A (101) slab of CoScGe in Pnma, No. 62 (ScGe-terminated, with Sc beneath) was studied in r2SCAN, where its vacuum work function equals 3.47 eV.
Within r2SCAN, the (101) surface of YAuAl3 in I4mm (ending in Al over Al and Au) is found to have a vacuum work function of 4.47 eV.
A (100) slab of Pd2Y3La2 in C2/m, No. 12 (Y-terminated, with Y and LaPd beneath) was studied in r2SCAN, where its vacuum work function equals 3.01 eV.
Within r2SCAN, a (10-11) slab of Al6PtLa2Si4 in R-3m, No. 166 (La-terminated, with Al beneath) is found to have a vacuum work function of 3.55 eV.
Within r2SCAN, a (10-10) slab of AlSrGe in P-6m2, No. 187 (terminated by a half layer of Sr, with Al beneath) is found to have a vacuum work function of 2.85 eV.
A (130) slab of Ti2GeSi3 in C222_1, No. 20 (Ti2GeSi3-terminated, with Ti2GeSi3 beneath) was studied in r2SCAN, where its vacuum work function equals 4.12 eV.
The (10-11) surface of TaNiP8 in P-31c (ending in half a plane of P over 3 P) was studied in r2SCAN, where its vacuum work function equals 5.05 eV.
Within r2SCAN, a (10-12) slab of ZnCaSi in P6_3/mmc, No. 194 (ZnSi-terminated, with 2 Ca beneath) is found to have a vacuum work function of 3.80 eV.